- SnMgS2 in P4/mmm, #123: DFT-LDA V/N 20.8 A^3/atom
- ordered Pd2Ge0.75Si0.25 in Pmm2, #25: WC (remark: doubtful: it includes the strain energy of another functional's geometry) formation enthalpy -0.46 eV/atom
- Sc2MnSiN4 in P-6m2: PET-OMat-S (machine-learned potential) formation enthalpy -0.84 eV/atom
- 1T-VCl2 in P-3m1, #164: r²SCANh (remark: not the ground state) calculated E_gap 3.47 eV